Simulation summary

AgAu (R-3m, rhombohedral); r2SCAN+rVV10; volume per atom 17.1 Å³/atom
DyMgAg (P-62m); r2SCAN meta-GGA; compression modulus 63 GPa
Tm3RuZn2 (P4/mmm); r2SCAN meta-GGA; mass density 10.03 g/cm^3; decomposition energy ΔEd (compound minus competing phases) 4 meV per atom; total density of states (TDOS) at EF 0.67 per eV per atom
Mn2Si(11-20) slab (P63/mmc, hexagonal); r2SCAN meta-GGA; work function Φ 4.22 eV
Ni7SnP2(116) slab (I4/mmm, tetragonal); r2SCAN meta-GGA; DFT-r2SCAN adsorption energy of atomic oxygen -0.06 eV; DFT-r2SCAN adsorption energy of atomic carbon 2.03 eV; E_ads(C) − E_ads(O) (r2SCAN) 2.10 eV
Mn2Rh (Cmcm, orthorhombic); r2SCAN+rVV10; mass density 8.57 g/cm^3; decomposition energy ΔEd (compound minus competing phases) -29 meV per atom; cohesive energy of the solid 4.64 eV atom⁻¹; total density of states (TDOS) at EF 0.45 per eV per atom
Tl4Nb4O13 (F-43m, cubic), V_O^{0} center, at the O-rich extreme; r2SCAN+rVV10; ΔEf -0.06 eV
HfTiN2 (C2/m), (31-1) surface; r2SCAN meta-GGA; specific surface energy 1.57 J/m^2
Pt17SiO36(01-12) slab (P-3m1, trigonal); r2SCAN+rVV10; specific surface energy 1.22 J/m^2
BiSc2O2 (I4/mmm), (103) surface; r2SCAN meta-GGA; work function Φ 3.76 eV
Ruddlesden-Popper Sr3Fe2O6; r2SCAN+U; lowest energy change on exchanging the positions of two dissimilar atoms 3.99 eV
Mg5ZnN4 (Pmmn); r2SCAN meta-GGA; mass density 3.32 g/cm^3; decomposition energy ΔEd (compound minus competing phases) 98 meV per atom; cohesive energy of the solid 3.62 eV atom⁻¹